Calculated properties

DD-r²SCAN gives an O_i-W_Hf pair in monoclinic HfO4Zr (Pc, monoclinic) (atomically ordered alloy, global-minimum geometry for each charge state q) (remark: not checked against measurements) a transition level above valence band (+2/0) of 2.18 eV, a pressure coefficient of the transition level's height above the valence band (+2/0) of 10 meV/GPa and a pressure coefficient of the transition level's depth below the conduction band (+2/0) of 4 meV/GPa.

r²SCAN+rVV10 gives polar orthorhombic (Pca21) HfO2 with Sc on 9.38% of the cation sites and P on 9.38% of the cation sites (fully relaxed, single Hf26Sc3P3O64 SQS) a volume per cation site of 33.28 Å³ and a mean polar displacement of the anions from their fluorite sites of 0.223 Å.

PBEsol gives vacancy-mediated Cr diffusion on the Ir sublattice in face-centered cubic Ir (path: the lowest for long-range travel) (remark: a rival form or path lies close; this method missed its lab check) a lowest principal value of the saddle's elastic dipole less the ground state's orientation average (positive if it expands the crystal) of 0.3 eV, a middle principal value of the saddle's elastic dipole less the ground state's orientation average (positive if it expands the crystal) of 4.9 eV and a highest principal value of the saddle's elastic dipole less the ground state's orientation average (positive if it expands the crystal) of 16.6 eV.

r2SCAN gives an O atom (bonded to 3 In and 1 Zn; 3.21 Å from the defect) at an O vacancy holding one H (charge +1; as H on metal; the missing O was bonded to 4 In and 1 Zn; nearest metals Zn at 1.9 Å, In at 2.4 Å, In at 2.6 Å, In at 2.8 Å and In at 2.8 Å) in amorphous InZnO_x (In/Zn = 5/1) (remark: such values missed their lab check; a learned potential made the glass) a quadrupole coupling C_Q of ¹⁷O of -2.69 MHz and a field-gradient asymmetry η of 0.78.